DFT results

We ran r2SCAN meta-GGA on LaCu3Ru4O12 (space group Im-3) and found that its modulus of rigidity is 91 GPa and its Young modulus is 241 GPa.
When Sc3CoRu2 (space group Cmmm) is calculated with r2SCAN meta-GGA, the hyperbolic bandwidth is 0.00 eV, the CIELAB chroma C*$_{ab}$ is 4, the CIELAB L* is 73, the CIE a* is -1, the b* (yellowness/blueness) is 4 and the smallest eigenvalue of the plasma frequency tensor is 2.15 eV.
Experimentally, YAlO3 (Pnma) has a thermal conductivity of 11 W/(m K) (orthorhombic, single crystal, 300 K, undoped). We ran Boltzmann equation in r2SCAN on YAlO$_{3}$ (space group Pnma) and found that its proportion of κ$_{L}$ due to wave-like phonon tunnelling at 300 K (Boltzmann equation, r2SCAN) is 5.38 %, its lattice thermal conductivity anisotropy ratio κ$_{max}$/κ$_{min}$ at 300 K (BTE, r2SCAN) is 1.26, its κ$_{lat}$ along the lowest-conductivity axis (T = 300 K, r²SCAN) is 9.72 W/m-K, its mean relative phonon linewidth at 300 K (BTE, r2SCAN) is 1.53 % and its directionally averaged lattice thermal conductivity κ$_{L}$ at 300 K from the r2SCAN phonon BTE is 11.27 W/m-K.
When chalcopyrite MgSiAs$_{2}$ is calculated with Boltzmann equation in r2SCAN+rVV10, the proportion of κ$_{L}$ due to wave-like phonon tunnelling at 300 K (Boltzmann equation, r2SCAN) is 0.65 %, the r2SCAN+rVV10 anisotropy ratio (max/min) of the lattice thermal conductivity at 300 K is 1.01, the vdW-corrected r2SCAN phonon thermal conductivity κ$_{ph}$ in the direction of poorest heat conduction at 300 K is 19.69 W/m-K, the mean phonon Γ/ω (r2SCAN+vdW, 300 K) is 0.5 % and the directionally averaged lattice thermal conductivity κ$_{L}$ at 300 K from the r2SCAN phonon BTE is 19.75 W/m-K.
We ran r2SCAN meta-GGA on Ba$_{2}$PdGa$_{7}$ (space group P4mm) and found that its volume per atom is 22.2 Å³ per atom.
We ran GGA-PBEsol on the (111) facet of Zr$_{3}$HgO (space group Pm$\bar{3}$m) and found that its surface energy per unit area is 1.66 J/m^2.
We ran r2SCAN, harmonic on Y$_{3}$Te$_{2}$Se$_{2}$ (space group C2/m) (element: Y) and found that its min ω$_{opt}$(Γ) (r2SCAN, < 0 if imaginary) is 65 1/cm, its r2SCAN maximum zone-center phonon frequency without the nonanalytic correction is 195 1/cm, its lowest cell-doubling phonon frequency (r2SCAN, negative if imaginary) is 32 1/cm, its wavenumber of the largest imaginary mode at the r²SCAN level (written as negative, 0 if absent) is 0 1/cm, its highest phonon frequency calculated with r2SCAN is 196 1/cm and its r2SCAN phonon frequency averaged over all modes is 127 1/cm.
We ran r2SCAN meta-GGA on MnGa$_{2}$ (space group P4/mmm) and found that its E$_{form}$ is -0.16 eV per atom.